Ta$_5$WN$_3$ (Cm, #8)
functional: PET-OMAD-S (machine-learned potential)
V/N: 12.9 Å³ per atom